compound  space group  case  functional  remark  result
HfZrO4  Pc  Y on Zr's site next to interstitial H, net spin 1 μB at charge -1 and 0 μB at charge -2, in a metastable form at charge -2  r2SCAN  one charge is never the lowest (negative U); the host also self-traps holes; such energies were too low in their lab check  vertical PL energy, valence band hole captured by the defect at q = -2 0.26 eV
zinc-blende GaP  F-43m  Zr on Ga's site, net spin 0 μB at charge +1 and 1 μB at charge 0  r2SCAN  such energies were too low in their lab check  vertical luminescence energy for conduction-band electron capture, initial defect charge +1 0.68 eV; vertical defect-to-conduction-band transition energy, initial charge 0 0.86 eV; vertical PL energy, valence band hole captured by the defect at q = 0 0.98 eV; vertical photoionization energy for hole emission from charge state +1 1.16 eV
AlN  -  Re(Al) defect, spin-polarized, total moment 0 μB at charge state 0 and 1 μB at charge state -1, not the lowest-energy structure but a metastable one at charge state -1  r2SCAN  such energies were too low in their lab check  vertical luminescence energy for conduction-band electron capture, initial defect charge 0 0.18 eV; vertical defect-to-conduction-band transition energy, initial charge -1 1.60 eV; vertical PL energy, valence band hole captured by the defect at q = -1 3.31 eV; vertical photoionization energy for hole emission from charge state 0 4.72 eV
monoclinic Ga2O3  -  V(O)–Li(Ga) center, Ga site: 4-fold O coordination, mean distance 1.84 Å, O site: 3-fold Ga coordination, mean distance 1.91 Å, net moment 1 μB (q = +1) and 0 μB (q = 0)  HISS  the host also self-traps holes; such values missed their lab check  vertical PL energy, valence band hole captured by the defect at q = 0 0.21 eV; vertical photoionization energy for hole emission from charge state +1 3.10 eV
diamond-cubic Ge  Fd-3m  N on Ge's site next to interstitial O, net spin 1 μB at charge 0 and 0 μB at charge -1  DD-r²SCAN  such values missed their lab check  vertical luminescence energy for conduction-band electron capture, initial defect charge 0 0.10 eV; vertical photoionization energy for hole emission from charge state 0 0.61 eV
zircon-type HfSiO4  -  Mn(Hf) defect, M_tot = 4 μ_B at q = -1, M_tot = 5 μ_B at q = -2  DD-r²SCAN  such values missed their lab check  vertical luminescence energy for conduction-band electron capture, initial defect charge -1 3.67 eV; vertical defect-to-conduction-band transition energy, initial charge -2 6.47 eV; vertical PL energy, valence band hole captured by the defect at q = -2 2.11 eV; vertical photoionization energy for hole emission from charge state -1 4.91 eV
Si2N2O  Cmc21  Bi on Si's site, net spin 0 μB at charge +1 and 1 μB at charge 0  r2SCAN  such energies were too low in their lab check  vertical luminescence energy for conduction-band electron capture, initial defect charge +1 3.42 eV; vertical defect-to-conduction-band transition energy, initial charge 0 5.43 eV; vertical PL energy, valence band hole captured by the defect at q = 0 0.20 eV; vertical photoionization energy for hole emission from charge state +1 2.21 eV
α-Al2O3  R-3c  C on O's site, net spin 2 μB at charge 0 and 1 μB at charge -1  DD-r²SCAN  such values missed their lab check  vertical luminescence energy for conduction-band electron capture, initial defect charge 0 3.73 eV; vertical defect-to-conduction-band transition energy, initial charge -1 6.78 eV; vertical PL energy, valence band hole captured by the defect at q = -1 3.37 eV; vertical photoionization energy for hole emission from charge state 0 6.42 eV
rutile (TiO2)  -  Tc(Ti) defect, M_tot = 0 μ_B at q = +3, M_tot = 1 μ_B at q = +2  HISS  depends on the cell's size; such values missed their lab check  vertical luminescence energy for conduction-band electron capture, initial defect charge +3 2.03 eV; vertical defect-to-conduction-band transition energy, initial charge +2 4.05 eV
InP  -  P(i) defect, M_tot = 0 μ_B at q = +3, M_tot = 1 μ_B at q = +2  HISS  one charge is never the lowest (negative U); such values missed their lab check  vertical luminescence energy for conduction-band electron capture, initial defect charge +3 0.49 eV; vertical photoionization energy for hole emission from charge state +3 1.24 eV
rutile GeO2  P4_2/mnm  N(O) defect, spin-polarized, total moment 1 μB at charge state +4 and 0 μB at charge state +3, not the lowest-energy structure but a metastable one at charge state +3  HISS  it has rearranged away from the named sites; the same atoms are lower as another defect; one charge is never the lowest (negative U); such values missed their lab check  vertical luminescence energy for conduction-band electron capture, initial defect charge +4 1.77 eV; vertical photoionization energy for hole emission from charge state +4 3.27 eV
m-HfO2  -  H(i)–Sn(Hf) center, spin-polarized, total moment 0 μB at charge state -1 and 1 μB at charge state -2, not the lowest-energy structure but a metastable one at charge state -1  DD-r²SCAN  one charge is never the lowest (negative U); the pair isn't bound at some charges; the host also self-traps holes; such values missed their lab check  vertical PL energy, valence band hole captured by the defect at q = -2 3.96 eV
diamond (C)  -  Co(C) defect, M_tot = 0 μ_B at q = +1, M_tot = 1 μ_B at q = 0  DD-r²SCAN  such values missed their lab check  vertical luminescence energy for conduction-band electron capture, initial defect charge +1 3.34 eV; vertical defect-to-conduction-band transition energy, initial charge 0 3.87 eV; vertical PL energy, valence band hole captured by the defect at q = 0 1.72 eV; vertical photoionization energy for hole emission from charge state +1 2.25 eV
c-BN  -  B(N) defect, M_tot = 0 μ_B at q = +2, M_tot = 1 μ_B at q = +1  r2SCAN  the spin is unsure; one charge would lose its carrier to a band; such energies were too low in their lab check  vertical luminescence energy for conduction-band electron capture, initial defect charge +2 4.39 eV; vertical photoionization energy for hole emission from charge state +2 0.60 eV
4H-SiC  P63mc  Cl on C's site next to vanadium (V, which isn't a vacancy) on Si's site, on the quasi-cubic site of C and the quasi-cubic site of Si, net spin 2 μB at charge +2 and 3 μB at charge +1  DD-r²SCAN  the spin is unsure; such values missed their lab check  vertical luminescence energy for conduction-band electron capture, initial defect charge +2 0.75 eV; vertical defect-to-conduction-band transition energy, initial charge +1 1.90 eV; vertical PL energy, valence band hole captured by the defect at q = +1 1.60 eV; vertical photoionization energy for hole emission from charge state +2 2.75 eV
wurtzite GaN  P63mc  In on Ga's site next to a vacancy of Ga, net spin 2 μB at charge -1 and 1 μB at charge -2, in a metastable form at charge -2  HISS  such values missed their lab check  vertical luminescence energy for conduction-band electron capture, initial defect charge -1 1.03 eV; vertical defect-to-conduction-band transition energy, initial charge -2 2.45 eV; vertical PL energy, valence band hole captured by the defect at q = -2 1.61 eV; vertical photoionization energy for hole emission from charge state -1 3.03 eV
cubic Y2O3  Ia-3  Bi(Y) defect, Y site surrounded by 6 O atoms averaging 2.28 Å away, m_tot(q = -1) = 1 μB, m_tot(q = -2) = 0 μB, q = -1 not in its ground-state configuration  HISS  one charge is never the lowest (negative U); the host also self-traps holes; such values missed their lab check  vertical PL energy, valence band hole captured by the defect at q = -2 3.85 eV; vertical photoionization energy for hole emission from charge state -1 6.29 eV
low quartz (SiO2)  -  H(i)–N(O) center, M_tot = 1 μ_B at q = +1, M_tot = 0 μ_B at q = 0  r2SCAN  such energies were too low in their lab check  vertical luminescence energy for conduction-band electron capture, initial defect charge +1 4.87 eV; vertical photoionization energy for hole emission from charge state +1 1.74 eV
β-Si3N4  -  Ti(Si)–C(Si) center, spin-polarized, total moment 0 μB at charge state 0 and 1 μB at charge state -1, not the lowest-energy structure but a metastable one at charge state -1  DD-r²SCAN  such values missed their lab check  vertical luminescence energy for conduction-band electron capture, initial defect charge 0 2.22 eV; vertical defect-to-conduction-band transition energy, initial charge -1 3.84 eV; vertical PL energy, valence band hole captured by the defect at q = -1 3.11 eV; vertical photoionization energy for hole emission from charge state 0 4.73 eV
diamond cubic Si  Fd-3m  Au on Si's site next to interstitial Cr, net spin 3 μB at charge 0 and 4 μB at charge -1  r2SCAN  one charge would lose its carrier to a band; such energies were too low in their lab check  vertical PL energy, valence band hole captured by the defect at q = -1 0.75 eV
MgO  Fm-3m  Nb on Mg's site, net spin 1 μB at charge +2 and 2 μB at charge +1  HSE06  such energies were too low in their lab check  vertical luminescence energy for conduction-band electron capture, initial defect charge +2 1.61 eV; vertical defect-to-conduction-band transition energy, initial charge +1 4.16 eV; vertical PL energy, valence band hole captured by the defect at q = +1 2.38 eV; vertical photoionization energy for hole emission from charge state +2 4.93 eV
monoclinic ZrO2  -  O(i) defect, M_tot = 1 μ_B at q = -1, M_tot = 0 μ_B at q = -2  HSE06  one charge is never the lowest (negative U); the host also self-traps holes; such energies were too low in their lab check  vertical PL energy, valence band hole captured by the defect at q = -2 0.54 eV; vertical photoionization energy for hole emission from charge state -1 3.95 eV
ZnGaInO4  P2/m  Li(Zn)–F(O) center, cation-ordered structure, O site coordinated by 3 In + 1 Zn (mean distance 2.12 Å), total magnetic moment 2 μB for q = +2 and 1 μB for q = +1  DD-r²SCAN  such values missed their lab check  vertical luminescence energy for conduction-band electron capture, initial defect charge +2 2.19 eV; vertical photoionization energy for hole emission from charge state +2 1.90 eV
zinc-blende ZnS  F-43m  vacancy of S, net spin 1 μB at charge +1 and 0 μB at charge 0  HISS  one charge is never the lowest (negative U); such values missed their lab check  vertical luminescence energy for conduction-band electron capture, initial defect charge +1 0.94 eV; vertical defect-to-conduction-band transition energy, initial charge 0 3.67 eV; vertical PL energy, valence band hole captured by the defect at q = 0 0.25 eV; vertical photoionization energy for hole emission from charge state +1 2.99 eV
rutile SnO2  -  O(i) defect, M_tot = 1 μ_B at q = +1, M_tot = 0 μ_B at q = 0  HISS  such values missed their lab check  vertical luminescence energy for conduction-band electron capture, initial defect charge +1 0.65 eV; vertical photoionization energy for hole emission from charge state +1 3.40 eV
c-In2O3  -  Co(In) defect, In site, CN = 6 (O), d_avg = 2.18 Å, M = 4 μB (q = 0), 3 μB (q = -1)  HSE06  the host also self-traps holes; such energies were too low in their lab check  vertical PL energy, valence band hole captured by the defect at q = -1 1.19 eV